r2SCAN meta-GGA gives a neutral vacancy (V$_{Rh}$) in cubic rhodium metal (Rh) (Fm$\bar{3}$m) (27-atom cell, from the pure elements) a defect formation enthalpy ΔH$_f$ of 2.15 eV. When Rh (Fm-3m) is measured, the vacancy formation energy is 1.9 eV (from non-linear high-temperature specific heat, modulation calorimetry).
BLYP predicts that a neutral O monovacancy (V$_{O}$) (site 3 of 3) in monoclinic magnesium niobate (MgNb$_2$O$_6$) (P2$_1$/c) (36-atom cell, from the pure elements) (remark: doubtful: it includes the strain energy of another functional's geometry) has a defect formation enthalpy ΔH$_f$ of 5.90 eV.
MACE-MPA-0 (machine-learned potential) predicts that a neutral P vacancy in Sr4SbP2 (I-42d) (28-atom cell, from the pure elements) has a defect formation enthalpy ΔH$_f$ of 0.74 eV.
PET-OMat-S (machine-learned potential) gives a neutral Cu-on-Ru antisite (Cu$_{Ru}$) in rhombohedral Y$_2$Ru$_3$Cu (R$\bar{3}$m) (24-atom cell, from the pure elements) a defect formation enthalpy ΔH$_f$ of 0.04 eV.
DFT (PBEsol) predicts that a neutral C interstitial in CaScSe2 (P4/nmm) (32-atom cell, from the pure elements) has a defect formation enthalpy ΔH$_f$ of 2.47 eV.
DFT (PBEsol) predicts that a neutral Fe-on-Ir antisite in FeIr4ZnGa2 (P4/mmm) (32-atom cell, from the pure elements) has a defect formation enthalpy ΔH$_f$ of 0.39 eV.
DFT (PBEsol) predicts that a neutral S monovacancy (V$_{S}$) (site 5 of 5) in monoclinic CdZn$_5$S$_5$Se (Cm) (36-atom cell, from the pure elements) (remark: doubtful: it relaxed to a cell whose proportions differ from the given one's by over 8%) has a defect formation enthalpy ΔH$_f$ of 3.35 eV.
DFT (PBEsol) predicts that neutral H in an interstitial position (H$_{i}$) in trigonal NaCaYF$_6$ (P3) (27-atom cell, from the pure elements) has a defect formation enthalpy ΔH$_f$ of 2.79 eV.
vdW-DF3-opt2 gives a neutral Mg monovacancy (V$_{Mg}$) (6-fold site) in C14 Laves phase BaMg$_2$ (36-atom cell, Ba-rich) a defect formation enthalpy ΔH$_f$ of 0.78 eV.
r2SCAN+rVV10 gives a neutral Al-on-Y antisite (Al$_{Y}$) in orthorhombic YNi$_4$Al (Cmmm) (36-atom cell, from the pure elements) a defect formation enthalpy ΔH$_f$ of 1.84 eV.
MACE-MPA-0 (machine-learned potential) gives a neutral Fe-on-Yb antisite (Fe$_{Yb}$) in C15 YbFe$_2$ (Fd$\bar{3}$m) (24-atom cell, Yb-rich) a defect formation enthalpy ΔH$_f$ of 0.17 eV.
SevenNet-l3i5 (machine-learned potential) gives a neutral La monovacancy (V$_{La}$) in tetragonal LaMnNP (P4/nmm) (32-atom cell, from the pure elements) a defect formation enthalpy ΔH$_f$ of 1.85 eV.
HSE06 hybrid DFT gives a neutral Ti monovacancy (V$_{Ti}$) in trigonal TiMnTe$_4$ (P$\bar{3}$m1) (24-atom cell, from the pure elements) (remark: doubtful: it includes the strain energy of another functional's geometry) a defect formation enthalpy ΔH$_f$ of 4.04 eV.
r2SCAN meta-GGA predicts that a neutral Gd vacancy in SrGd2O4 (Fd-3m) (28-atom cell, from the pure elements) has a defect formation enthalpy ΔH$_f$ of 13.05 eV.
HSE06 hybrid DFT predicts that a neutral Al-on-Y antisite (Al$_{Y}$) (4-fold site) in orthorhombic Y$_5$InAl$_2$ (Fmmm) (32-atom cell, from the pure elements) (remark: doubtful: it includes the strain energy of another functional's geometry) has a defect formation enthalpy ΔH$_f$ of 0.10 eV.
DFT (PBEsol) gives a neutral Sc monovacancy (V$_{Sc}$) in orthorhombic ScCuB (Cmcm) (30-atom cell, from the pure elements) a defect formation enthalpy ΔH$_f$ of 4.42 eV.